SiO2 [P3121], cleavage on the (01-11) plane, α-quartz structure, cut between atomic planes 0.94 Å apart, with O outermost on both sides / r²SCAN (remark: the indices depend on the axes' setting, which may be turned 180° about c from the usual one) / largest atomic magnetic moment (at a rigid opening of 1.9 Å): 0.38 μB / largest atomic magnetic moment (at a rigid opening of 2.6 Å): 0.50 μB / largest atomic magnetic moment (at a rigid opening of 3.6 Å): 0.54 μB / largest atomic magnetic moment (rigidly separated, far apart): 0.55 μB